DFT results

| crystal | space group | case | functional | remark | N(E) within ~0.4 eV of E_F [states/eV per atom] |
|---|---|---|---|---|---|
| orthorhombic Ag2TeSe4 | Pbam | Sb_Se center (2-fold site), substitution level 1/16 | mBEEF | doubtful: the cells may differ in a second way, such as a distortion that only some of them made, so their differences needn't come from the stated change | 0.398 |